crystal; space group; method; bulk modulus [GPa]
Hf2WGa2; P4/mbm; SevenNet-l3i5 (machine-learned potential); 164
IrO4Ru; I41md; r2SCAN meta-GGA; 293
Ti2VGe2; P4/mbm; DFT (PBEsol); 157
NbPt2Zr5; P-4m2; PET-OMAD-S (machine-learned potential); 140
Zr2ZnN; Cmcm; DFT (PBEsol); 153
Co2CuNi2; P-3m1; EAM (force field); 162
HfZrAl; P63/mmc; PET-OMAD-S (machine-learned potential); 106
Ga4In2S3Te3; Cm; rVV10; 27
AsMo2P; Pmc21; MACE-MPA-0 (machine-learned potential); 206
BiCdCu; F-43m; r2SCAN meta-GGA; 68
V2Au; Fmmm; DFT (PBEsol); 203
Al5PSb4; Imm2; PET-MAD-S 1.6 (machine-learned potential); 55
CoSiV; R-3m; SevenNet-0 (machine-learned potential); 195
O8ScSi2Ta; I-4m2; DFT (PBEsol); 232
As5La8S3; R-3m; r2SCAN meta-GGA; 74
NiPd4; I4/mmm; SevenNet-0 (machine-learned potential); 169